compound, symmetry, functional, volume per atom [Å3/atom]
Sc3S, "Cmcm, orthorhombic", LDA, 18.5